hydroxylated wurtzite ZnO(0001) surface with 5.6 OH per nm² in bridge sites, O atom (in C2H7O3Sn; bonded to C and Sn) of the adsorbed product of the step O-Sn(OMe)3* + H2O → O-Sn(OH)(OMe)2* + MeOH (earlier: Sn(OMe)4 monomer binds at O-H and loses OMe as MeOH), adsorption density 0.92 nm⁻² / PBEsol ΔSCF on r2SCAN+rVV10 geometries (remark: not checked against measurements; the slab has an unscreened polarization field; the product may have lower forms) / core-level O 1s binding-energy shift (relative to O bonded to C and Sn in gaseous Sn(OMe)4) -3.18 eV
HfO2 with an interfacial layer of SiO2 on Si0.75Ge0.25(001) strained to match silicon, added O atom (bonded to 1 H at 0.96 Å and 1 Si at 1.64 Å with an angle of 119°; 0.4 Å into the amorphous SiO2 from the Si0.75Ge0.25/SiO2 interface at the channel's upper face) at a Si dangling bond (backed by one Ge, one O and one Si) with added OH (charge 0; 0.2 Å into the amorphous SiO2 from the Si0.75Ge0.25/SiO2 interface at the channel's upper face) in a stack / HSE06 ΔSCF (remark: atoms' shifts narrowly missed their lab check; one small model of the interface; the alloy is an ordered stand-in) / core-level O 1s binding-energy shift (relative to the mean line inside the amorphous SiO2 on the channel's upper face without the defect) -0.54 eV
bare (111)-oriented copper surface, O atom (in ClO2W; bonded to W, and to Cu of the surface; one of 2 alike) of reacted WO2Cl2 (split into ClO2W (on Cu) and Cl (on Cu)), adsorption density 1.14 nm⁻² / PBEsol ΔSCF on r2SCAN+rVV10 geometries (remark: not checked against measurements; other products may be lower) / core-level O 1s binding-energy shift (relative to O bonded to W in gaseous WO2Cl2, after adding the adsorbate-free surface's work function) -2.90 eV
h-boron nitride (P6_3/mmc), O-Al pair (O_N–Al_B), at the measured lattice, charge -1, atom: O with 2 B at 1.43 Å and 1 Al at 1.91 Å, part of the defect / r2SCAN ΔSCF (remark: such values missed their lab check) / core-level O 1s binding-energy shift (relative to O on N's site at charge +1) -3.63 eV / initial-state part of the O 1s shift (relative to O on N's site at charge +1) -3.55 eV / final-state (screening) part of the O 1s shift (relative to O on N's site at charge +1) -0.08 eV
amorphous In-Zn oxide (In:Zn = 2:1), O atom (neighbours Zn at 1.95 Å (which has 4 O), In at 2.10 Å (5 O), In at 2.16 Å (6 O), In at 2.28 Å (6 O)), defect-free, quenched sample 3 / r2SCAN ΔSCF (remark: not checked against measurements; a learned potential made the glass) / core-level O 1s binding-energy shift (relative to its element's mean in the defect-free film) 0.33 eV
OH-covered β-Ga2O3(010) (terminal hydroxyl density 5.8 nm⁻², bridging hydroxyl density 5.8 nm⁻²), O atom (in CH4GaO; bonded to H and Ga, and to Ga of the surface; accepting an H bond from O) of the adsorbed product of the step O-GaMe2* + H2O → O-GaMe(OH)* + CH4 (earlier: GaMe3 binds at O-H and loses Me as CH4), adsorption density 0.73 nm⁻² / r2SCAN ΔSCF on r2SCAN+rVV10 geometries (remark: not checked against measurements; the product may have lower forms) / core-level O 1s binding-energy shift (relative to O bonded to 2 H in gaseous H2O) -2.61 eV / initial-state part of the O 1s shift (relative to O bonded to 2 H in gaseous H2O) 0.50 eV / final-state (screening) part of the O 1s shift (relative to O bonded to 2 H in gaseous H2O) -3.11 eV
SiO2-capped Si0.75Ge0.25(110) pseudomorphically strained to silicon, O atom (bonded to 2 Si at 1.62 to 1.65 Å with an angle of 146°; 3.3 Å from the defect's centre; 0.7 Å into the amorphous SiO2 from the interface) at a Si dangling bond (backed by two Si and one Ge) with added F (charge 0; 0.3 Å into the Si0.75Ge0.25 from the interface) in a stack / r2SCAN ΔSCF on HSE06 geometries (remark: atoms' shifts narrowly missed their lab check; one small model of the interface) / core-level O 1s binding-energy shift (relative to the mean line inside the amorphous SiO2 without the defect) -1.02 eV
Al2O3 on Si(001), O atom (bonded to 3 Al at 1.83 to 1.85 Å; 2.3 Å from the defect's centre; 2.7 Å into the amorphous Al2O3 from the interface) at an O vacancy (charge 0; 2.8 Å into the amorphous Al2O3 from the interface) in a stack / r2SCAN ΔSCF on HSE06 geometries (remark: atoms' shifts narrowly missed their lab check; one small model of the interface) / core-level O 1s binding-energy shift (relative to the mean line inside the amorphous Al2O3 without the defect) -0.20 eV
a-InGaZnO (In:Ga:Zn = 1:4:1), O atom (of a hydroxyl; neighbours Ga at 2.03 Å (which has 5 O), Ga at 2.06 Å (5 O), In at 2.49 Å (5 O); H at 0.983 Å; 0.98 Å from the defect) at interstitial H (charge -1; as a hydroxyl; nearest metals Ga at 2.4 Å, Ga at 2.5 Å, Ga at 2.6 Å, Ga at 3.0 Å and In at 3.1 Å) / r2SCAN ΔSCF (remark: a learned potential made the glass; metals trap two of the electrons, and in HSE06 such forms are almost never as stable as charge +1; without the cell's charged background, about 0.2 eV higher per unit of positive charge) / core-level O 1s binding-energy shift (relative to its element's mean in the defect-free film) 1.31 eV
a-InGaZnO (In:Ga:Zn = 1:1:2), O atom (neighbours Ga at 1.97 Å (which has 4 O), Ga at 1.98 Å (4 O), Zn at 1.99 Å (4 O), In at 2.31 Å (5 O); 1.99 Å from the defect) at an O vacancy (charge +2; the missing O was bonded to 1 Ga and 3 Zn; nearest metals Zn at 1.7 Å, Zn at 2.4 Å, Ga at 2.4 Å, Zn at 3.0 Å and Ga at 3.3 Å) / HSE06 ΔSCF on r2SCAN geometries (remark: not checked against measurements; a learned potential made the glass; includes a lasting rearrangement of the glass; without the cell's charged background, about 0.2 eV higher per unit of positive charge) / core-level O 1s binding-energy shift (relative to its element's mean in the defect-free film) 0.52 eV
amorphous In-Zn-O with In:Zn = 1:1, O atom (neighbours In at 2.05 Å (which has 4 O), In at 2.06 Å (5 O), In at 2.15 Å (6 O); 3.3 Å from the defect) at an O vacancy (charge +2; the missing O was bonded to 4 In; nearest metals In at 2.3 Å, In at 2.5 Å, In at 2.7 Å, In at 2.8 Å and Zn at 3.1 Å) / LAK ΔSCF on r2SCAN geometries (remark: not checked against measurements; a learned potential made the glass; includes a lasting rearrangement of the glass; without the cell's charged background, about 0.2 eV higher per unit of positive charge) / core-level O 1s binding-energy shift (relative to its element's mean in the defect-free film) 0.29 eV
amorphous In-Zn oxide (In:Zn = 5:1), O atom (of a hydroxyl; neighbours In at 2.14 Å (which has 4 O), In at 2.20 Å (5 O), In at 2.58 Å (6 O); H at 1.002 Å; 1.0 Å from the defect) at an O vacancy holding two H (charge +2; as one H on metal and a hydroxyl; the missing O was bonded to 3 In; nearest metals In at 1.9 Å, In at 2.2 Å, In at 2.7 Å, In at 3.1 Å and In at 3.3 Å) / LAK ΔSCF on r2SCAN geometries (remark: a learned potential made the glass; without the cell's charged background, about 0.2 eV higher per unit of positive charge) / core-level O 1s binding-energy shift (relative to its element's mean in the defect-free film) 1.47 eV
bare (110)-oriented tantalum surface, O atom (bonded to H and C, and to 2 Ta of the surface) of intact adsorbed HCOOH, adsorption density 0.81 nm⁻² / PBEsol ΔSCF on r2SCAN+rVV10 geometries (remark: not checked against measurements) / core-level O 1s binding-energy shift (relative to O bonded to H and C in gaseous HCOOH, after adding the adsorbate-free surface's work function) -1.64 eV
cubic yttrium oxide, Si-F pair (Si_Y–F_O), charge +2, on the Y site with 6 O at 2.25 to 2.33 Å, atom: O with 1 Si at 1.69 Å and 3 Y at 2.42 to 2.54 Å, 1.7 Å from the defect / r2SCAN ΔSCF (remark: such values missed their lab check) / core-level O 1s binding-energy shift (relative to the perfect crystal) 1.74 eV / initial-state part of the O 1s shift (relative to the perfect crystal) 1.32 eV / final-state (screening) part of the O 1s shift (relative to the perfect crystal) 0.42 eV
amorphous Ga-Zn-O with Ga:Zn = 5:1, O atom (neighbours Ga at 1.81 Å (which has 4 O), Ga at 1.82 Å (4 O), Zn at 2.07 Å (4 O); 3.41 Å from the defect) at an O vacancy (charge 0; the missing O was bonded to 2 Ga and 1 Zn; nearest metals Ga at 1.2 Å, Ga at 1.6 Å, Zn at 2.5 Å, Ga at 3.1 Å and Ga at 3.3 Å) / HSE06 ΔSCF on r2SCAN geometries (remark: not checked against measurements; a learned potential made the glass) / core-level O 1s binding-energy shift (relative to its element's mean in the defect-free film) -0.38 eV
bilayer of a-Al2O3 on top of a-In3GaZn2O8, O atom (bonded to 3 Al at 1.77 to 1.87 Å; 2.5 Å from the defect's centre; 2.7 Å into the amorphous Al2O3 from the interface) at an O vacancy (charge 0; 3.3 Å into the amorphous Al2O3 from the interface) in a stack / r2SCAN ΔSCF on HSE06 geometries (remark: atoms' shifts narrowly missed their lab check; one small model of the interface) / core-level O 1s binding-energy shift (relative to the mean line inside the amorphous Al2O3 without the defect) 0.09 eV